Compound, Space group, Case, Method, Remark, Result
reaction AlCpI* → Al(Cp)* + I* on Al/Ni-terminated NiAl(110), -, -, optB88-vdW//rev-vdW-DF2, this method puts whole depositions too far uphill, reaction energy at infinite separation of the adsorbed species -0.41 eV
gas-phase reaction MoOCl4 + Si(OOH)(OSiH3)3 → MoO(OOSi(OSiH3)3)Cl3 + HCl, -, second reactant: a molecular model of a hydroperoxide; surface modeled: silica, ωB97M-V//ωB97X-D3(BJ), "not checked against measurements; the new group bends back onto the metal, which a surface may not allow", ΔHr(T = 298 K) -35.8 kJ mol⁻¹; Gibbs free energy change for the reaction at 100 °C and 1 bar -9.4 kJ mol⁻¹; Gibbs free energy change for the reaction at 200 °C and 1 bar -2.7 kJ mol⁻¹; Gibbs free energy change for the reaction at 300 °C and 1 bar 3.9 kJ mol⁻¹; Gibbs free energy change for the reaction at 400 °C and 1 bar 10.3 kJ mol⁻¹
gas-phase dissociative ionization e⁻ + 1-C6H12 → nPr⁺ (rearranged) + allyl + 2 e⁻, -, "parent molecule: 1-hexene, allyl: allyl radical", PBE0-D3(BJ)//ωB97X-D3(BJ), -, 0 K thermochemical limit for the reaction 10.16 eV
bare Ru(0001) versus amorphous HfO2 with 6.7 OH per nm², -, "initial uptake of bis(2,4-dimethylpentadienyl)ruthenium with no inhibitor, precursor at 10 Pa", transition-state theory on r2SCAN+rVV10 (no better than guessing on published processes), "this method missed its lab check on sticking probabilities; first steps on ideal surfaces, not a film's selectivity; one patch of a glass that a learned potential made; the limits are for a further step that takes 1 s or no time; this approach missed its lab check on selectivity; uptake on HfO2 is rough; uptake on Ru(0001) may be too high", "lower bound on the uptake rate on Ru(0001) relative to that on HfO2 at 150 °C, as log10 0.0; log10(uptake rate on Ru(0001) / uptake rate on HfO2) at 150 °C, upper limit 6.5"
pristine ruthenium (0001) substrate, -, "F atom (bonded to 3 Ru of the surface; one of 3 alike) of reacted ClF3 (split into Cl (on Ru) and 3 × F (on Ru)), adsorbed at a surface density of 0.99 × 10¹⁴ per cm²", r2SCAN ΔSCF on r2SCAN+rVV10 geometries, not checked against measurements; other products may be lower, "chemical shift ΔEb of the F 1s photoelectron line against its mean position for the different Cl-bonded F atoms in ClF3 vapour, on adding the substrate's work function before adsorption -4.94 eV; initial-state part of the F 1s shift (relative to F bonded to Cl in gaseous ClF3, the mean over its unlike such atoms, after adding the adsorbate-free surface's work function) -1.44 eV; final-state (screening) part of the F 1s shift (relative to F bonded to Cl in gaseous ClF3, the mean over its unlike such atoms, after adding the adsorbate-free surface's work function) -3.50 eV"
amorphous InGaZnO4, -, "O atom (bonded to 3 In and 1 Zn; 2.70 Å from the defect) at an O vacancy (charge +2; the missing O was bonded to 3 In and 1 Zn; nearest metals In at 2.2 Å, In at 2.4 Å, Zn at 2.5 Å, In at 2.5 Å and Zn at 3.1 Å)", LAK on r2SCAN geometries, such values missed their lab check; a learned potential made the glass, nuclear quadrupole coupling constant C_Q of ¹⁷O -0.66 MHz
amorphous oxide of Ga and Zn in the atomic ratio 1:5, -, "O vacancy (charge +1; the missing O was bonded to 4 Zn; nearest metals Zn at 1.8 Å, Zn at 2.1 Å, Zn at 2.3 Å, Zn at 2.5 Å and Zn at 3.4 Å)", DFT-r2SCAN, not checked against measurements; a learned potential made the glass; this form is never the stable one in HSE06, "root-mean-square width of the entire electron spin resonance spectrum arising from indium, gallium and hydrogen hyperfine interactions 1.8 mT; overall ESR hyperfine broadening from In, Ga and H nuclei (standard deviation σ, single dominant nucleus excluded) 0.7 mT; spin participation ratio (as a fraction of a cell of about 150 atoms) 0.084"
dissociative ionization of gas-phase CF2ClI by electron impact to give CFClI⁺ + F + 2e⁻, -, -, PBE0-D3(BJ)//ωB97X-D3(BJ), -, 0 K thermochemical limit for the reaction 12.58 eV
the aqueous cleavage of the Si-Si bond of Si(OH)3-SiH3 (a cluster model of silicon) by F⁻, -, "no further explicit waters, etchant at 1 mol/L, associative path", PBE0-D3(BJ)/SMD//B3LYP-D4, "this method missed its lab check; with so few waters the separated reactants lie too high, so the etchant seems too reactive", "ΔG‡(25 °C, largest rise from reactants or any earlier minimum) 27.4 kJ mol⁻¹; log10 of the Eyring rate constant per bond (s⁻¹) at 25 °C and 1 M etchant 8.0"
gaseous MoMeF2⁺, -, "triplet, cation of: difluoro(methyl)molybdenum", ωB97X-D3(BJ), -, zero-point energy 1.066 eV; lowest vibrational frequency in the harmonic approximation 46 cm⁻¹; harmonic wavenumber of the highest-frequency mode 3131 cm⁻¹
electron-induced dipolar dissociation (DD) of an isolated Os(OH) molecule into Os⁺ and [OH]⁻, -, -, r2SCAN-D4//ωB97X-D3(BJ), "not checked against measurements; includes a large, rough spin-orbit shift", 0 K thermochemical limit for the reaction 10.62 eV
"bare, unpassivated (110) RuAl", -, "C atom (bonded to 3 H and Pt, and to Ru of the surface) of intact adsorbed Pt(MeCp)Me3, adsorbed at a surface density of 1.00 × 10¹⁴ per cm²", r2SCAN ΔSCF on r2SCAN+rVV10 geometries, "not checked against measurements; partly dissociated, with a bond stretched by over 18%; at best metastable, as a reacted form is lower", "C 1s core-level shift (CLS) referenced to C bonded to 3 H and Pt in a free MeCpPtMe3 molecule, with the adsorbate-free substrate's work function added -0.75 eV; initial-state part of the C 1s shift (relative to C bonded to 3 H and Pt in gaseous Pt(MeCp)Me3, after adding the adsorbate-free surface's work function) 1.68 eV; final-state (screening) part of the C 1s shift (relative to C bonded to 3 H and Pt in gaseous Pt(MeCp)Me3, after adding the adsorbate-free surface's work function) -2.43 eV"
pristine (001) facet of m-HfO2, -, "O atom (in O2; bonded to O, and to 2 Hf of the surface; O-O 1.40 Å, O-surface Hf 2.19 to 2.30 Å) of reacted O3 (split into O2 (on Hf) and O (on Hf and O)), adsorbed at a surface density of 0.95 × 10¹⁴ per cm²", r2SCAN+rVV10, "the surface is metastable, as it has a lower form; other products may be lower", height relative to the topmost heavy atom of the surface before adsorption 0.3 Å
pristine platinum (111) surface, -, "one impact of a neutral 6.8 eV Xe atom, incidence angle 45° from the surface normal, impact parameters 1.71 and 0.47 Å to two top-layer Pt atoms, slab at 0 K, at peak force on the projectile", PBEsol on r2SCAN geometries, "not checked against measurements; one trajectory, not a mean", "potential energy U, with U = 0 for the slab at rest and the projectile infinitely far away 1.68 eV"
bixbyite In2O3, Ia-3, "Si on In's site next to interstitial O, charge 0, spin 1/2, on the In site with 6 O at a mean 2.19 Å, about C1 symmetry, nucleus: O with 1 Si at 1.68 Å and 3 In at 2.15 to 2.36 Å, 4.56 Å from the atom with the most spin", PBEsol on HSE06 geometries, this charge is never the stable one, isotropic ¹⁷O hyperfine constant A_iso -10.3 MHz; anisotropic ¹⁷O hyperfine coupling constant b (A∥ = a + 2b) -5.78 MHz; ¹⁷O CQ -2.02 MHz; Voronoi spin population of the atom 0.034 electrons
copper, No. 225, "unsupported (111) film with a thickness of 1.24 nm, made, thickness: 6 atomic layers, adsorbate: F (ordered, top side only), coverage: 9 atoms/nm²", DFT-r2SCAN, -, relaxed interlayer distance between layers 1 and 2 from the top 2.043 Å; relaxed interlayer distance between layers 2 and 3 from the top 2.075 Å; relaxed interlayer distance between layers 3 and 4 from the top 2.074 Å